When an O atom (bonded to 3 In and 1 Ga; 3.40 Å from the defect) at an O vacancy holding one H (charge -1; as H on metal; the missing O was bonded to 3 In and 1 Ga; nearest metals In at 1.6 Å, In at 1.8 Å, In at 2.2 Å, Zn at 3.5 Å and Ga at 3.6 Å) in amorphous InGaZnO4 is calculated with r²SCAN (remark: not checked against measurements; a learned potential made the glass; metals trap two of the electrons, and in HSE06 such forms are almost never as stable as charge +1; without the cell's charged background, about 0.2 eV higher per unit of positive charge; with the core hole its sign may differ), the initial-state oxygen 1s core-electron binding energy minus its mean value in the film without defects is 0.30 eV and the change in the atom's initial-state O 1s binding energy on introducing the defect is 0.05 eV.